DFT results

According to r2SCAN, double perovskite NaLa2TaO6 has a minimum distance from La to its nearest neighbors of 2.369 Å and a maximum first-shell bond length around lanthanum of 2.826 Å. At the r2SCAN level, Mn2P2O7 [#12] (in the Co2P2O7 lattice) shows a net spin moment of 0.91 Bohr magnetons per atom. According to PET-OMat-S (machine-learned potential), TiZrBi [P4/nmm] (remark: doubtful: the cell is unstable against strain in DFT) has a compression modulus of 79 GPa. At the rigid-ion Morse (force field) level, ScCr2AlO6 [#146] (-0.8% [0001] uniaxial strain) shows a ΔE vs. the undeformed cell of 0.550 meV per atom and a stress along the uniaxial loading direction (positive for tension) of -2.218 GPa. According to PBEsol, Ru2IrCo3Ni2 [#47] (-1.5% (001) biaxial strain) has a calculated band gap E_g of 0.00 eV. According to SevenNet-0+D3(BJ) (machine-learned potential), C28H26Sn2 [#2] has a formation enthalpy of 0.03 eV/atom. According to r2SCAN+D3(BJ), 1T-NbS2 [#164] has a V/N of 19.3 Å³ per atom. According to MEAM (force field), Co6Mn5Fe [C2/m] has a Hill shear modulus of 62.13 GPa, a polycrystalline Young's modulus (Hill) of 167.1 GPa, a Poisson's ratio from the Hill-averaged bulk and shear moduli of 0.345, a v_L (polycrystal) of 5.639 km/s, a polycrystalline transverse sound velocity of 2.744 km/s and a Debye temperature derived from elastic moduli of 407.0 K. According to PBEsol, HfCr3Al2C2 [#156] has a compression modulus of 179 GPa. According to r2SCAN, Cs2HfBr5I [#107] has a V/N of 38.4 Å³ per atom. According to PET-MAD-S 1.6 (machine-learned potential), Ag3TlGa2Se6 [I-4] has a compression modulus of 51 GPa. According to HSE06, Sr3SnTe4 [Pmm2] (+2% uniaxial strain along [001], other dimensions held) has a calculated band gap E_g of 1.34 eV. At the PBEsol level, CuGe2SSe2 [#44] shows a formation enthalpy of -0.21 eV/atom. According to PET-OMAD-S (machine-learned potential), In4SnSe8 [#160] has a formation enthalpy of -0.45 eV/atom. At the rVV10 level, C14H8Fe2N6O4S4 [#2] (6 GPa) (remark: doubtful: the cell isn't fully relaxed) shows a hole conductivity effective mass (directional harmonic mean) of 1.951 m_e and a largest atomic spin magnetic moment of 0.970 μB. According to PET-OMAD-S (machine-learned potential), CuAsSe4 [I-4] has a lowest ω_opt(Γ) (< 0 if imaginary) of -37.02 cm-1. According to PBEsol, ordered Ta1.5Nb1.5Pt [#25] has a Debye temperature derived from elastic moduli of 331.6 K. According to PBEsol, Ti2Mo8AlNi [#2] has a V/N of 14.9 Å³ per atom. At the LDA level, La3Cu2Sn4 [#12] (-1% (100) biaxial strain) shows a density of states within about 0.2 eV of the Fermi energy of 0.428 states/eV per atom. According to r2SCAN, KCoC4O4 [#82] has a mass density of 2.101 g/cm3, an average distance from each atom to its closest neighbor of 1.386 Å, an a of 8.156 Å, a lattice constant c of 4.992 Å and a mean distance between the potassium site and the 4 closest atoms of 2.772 Å. At the PBEsol level, PbHgSeTe [Pmm2] shows a lowest ω_opt(Γ) (< 0 if imaginary) of 11.40 cm-1. According to PET-MAD-S 1.6+D3(BJ) (machine-learned potential), Al2NP [#160] has a formation enthalpy of -0.83 eV/atom. At the TASK level, HfFe4Al8 [#139] (10 GPa) shows a calculated band gap E_g of 0.00 eV. According to LDA, WSSe [#187] (ordering with P-6m2 symmetry, 0% of pairs unlike) (remark: doubtful: it includes the strain energy of another functional's geometry) has a configurational energy (P3m1 ordering taken as zero) of 1.994 meV per atom. According to r2SCAN, FeCo2Ni [#119] (+1.6% (001) biaxial strain, out-of-plane dimension fixed) has a density of states within about 0.2 eV of the Fermi energy of 0.733 states/eV per atom, an average band velocity magnitude at E_F of 3.878 10⁵ m/s, a DOS spin polarization near E_F of -63.29 %, a largest atomic spin magnetic moment of 2.997 μB, an element-resolved orbital moment for the most magnetic element of 0.055 μB and a ΔE vs. the undeformed cell of 6.989 meV per atom. According to BEEF-vdW, Be3CdZn3S7 [#160] has a calculated E_g (direct) of 2.028 eV. At the PBEsol level, Ir3Pt2Al5 [P4/mmm] (-1% biaxial strain in the (001) plane) shows a calculated band gap E_g of 0.00 eV. According to r2SCAN, InCuO [#11] has an a of 6.226 Å, a cell parameter along the b axis of 5.662 Å, a lattice constant c of 6.389 Å, a mass density of 6.285 g/cm3, an average distance from each atom to its closest neighbor of 2.001 Å and a β angle of the conventional unit cell of 114.2 °. At the PBEsol level, MgCu5 [P-62m] shows a calculated band gap E_g of 0.00 eV. At the v2-sregTM level, FeSnPb [#46] (in the RuSnPb lattice) shows a density of states within about 0.2 eV of the Fermi energy of 0.607 states/eV per atom, a DOS spin polarization near E_F of -27.84 % and a largest atomic spin magnetic moment of 2.261 μB. At the r2SCAN level, Be2Hg3Se2Te3 [#160] shows a mass density of 6.905 g/cm3, an average distance from each atom to its closest neighbor of 2.536 Å, an a of 4.255 Å, a lattice constant c of 53.39 Å and a mean distance between the mercury site and the 4 closest atoms of 2.727 Å. At the BLYP level, CaTiIrAl [#93] (remark: doubtful: it includes the strain energy of another functional's geometry) shows a formation enthalpy of -0.41 eV/atom.